DFT results

compound  symmetry  case  method  remark  result
Ni₈GeSi₇  Cm, no. 8  (001) biaxial strain, ε∥ = +1.6%, ε⊥ = 0  BLYP  -  density of states within about 0.4 eV of the Fermi level 0.309 states/eV per atom
Si5Ge3  P-43m  +2.4% biaxial strain in the (111) plane  Tersoff (force field)  -  energy relative to the unstrained cell 14.75 meV/atom; mean in-plane stress, positive in tension 4.534 GPa
BiGe₂SbTe₅  P3m1, no. 156  -  r2SCAN+rVV10  -  volume 31 Å³/atom
MoWV₂Te₈  Pmm2, no. 25  +0.75% (010) biaxial strain  rev-vdW-DF2  -  longest distance from Te to its first shell of neighbours 2.750 Å; strain normal to the (010) plane -0.438 %
LiInSe2  P-4m2  -  PBEsol  -  bulk modulus 36 GPa
Rb8SnGeS8  F-43m  +1.5% uniaxial strain along [001], other dimensions held  PBEsol  -  computed band gap 2.0 eV
Hf₃SiNb₂N₆  P-3m1, no. 164  -  WC  -  density of states within about 0.4 eV of the Fermi level 0.323 states/eV per atom
Al₃Ga₃As₅Sb  P3m1, no. 156  -1% (0001) biaxial strain  PBEsol  without LO-TO splitting  highest zone-center phonon 373 cm-1
Ti2NbTaSi4  Pmmm  +0.8% biaxial strain in the (010) plane  WC  doubtful: the k-mesh, or the interpolation on it, may be too coarse  density of states within about 0.2 eV of the Fermi level 0.544 states/eV per atom
I-AuBr  -  -1.5% (001) biaxial strain  MACE-MPA-0+D3(BJ) (machine-learned potential)  -  energy relative to the unstrained cell 0.844 meV/atom; mean in-plane stress, positive in tension -0.315 GPa
TiTe₂  Fd-3m, no. 227  -  PBEsol  -  density of states within about 0.4 eV of the Fermi level 0.510 states/eV per atom
Au₂InN  P4/mmm, no. 123  -  RPBE  -  formation energy 0.7 eV/atom